Computed values

crystal  system  method  remark  result
clean Si(001)-2×1  reaction H2O(g) → OH* + H* (dissociative adsorption) at neighbouring atoms of two dimers in one row (bare Si and bare Si), 2.36 nm² cell  HSE06-D3(BJ)//r²SCAN+rVV10  not checked against measurements; the path was followed in a higher electronic state  reaction energy relative to the separated reactants -2.38 eV
CH3N(CH2)CHC(CH2)O* + O* -> CH2N(CH2)CHC(CH2)O* + OH* on Cu (111)  -  optB88-vdW//rev-vdW-DF2  not checked against measurements  ΔEr (each adsorbed species calculated separately) 0.06 eV